Q: What does DFT (r2SCAN) give for a pair of substitutional molybdenum (replacing copper) and interstitial boron atoms in copper (Fm-3m, No. 225) (supercell size: 108 sites)?
A: The Mo–B interatomic distance (most energetically favourable geometry identified) is 2.01 angstrom.

Q: What does ωB97X-V give for the product complex of the gas-phase ligand exchange MoCl5 + BH3 → MoHCl4 + BH2Cl (doublet)?
A: The r(Mo–B) for the extra bond linking the two reactants is 2.61 angstrom, the MBO(Mo–B) for the additional bond between reactants 1 and 2 is 0.21, the r(Mo–H) for the extra bond linking the two reactants is 1.85 angstrom, the MBO(Mo–H) for the additional bond between reactants 1 and 2 is 0.39, the r(Cl–B) for the extra bond linking the two reactants is 1.95 angstrom and the MBO(Cl–B) for the additional bond between reactants 1 and 2 is 0.72.